Simulation summary

With r2SCAN, we obtain for RaBaReO4 (space group I4mm) a computed band gap Eg of 1.2 eV.